First-principles data

Task: estimate the r2SCAN result for B11 AgZr(001) (t_film = 19.6 Å).
Answer: DOS near EF (about ±0.2 eV) 0.875 states/eV per atom

Task: estimate the PW91 result for rock-salt hafnium(III) nitride(001) (space group No. 225) (t_film = 11.3 Å).
Answer: DOS near EF (about ±0.2 eV) 0.323 states/eV per atom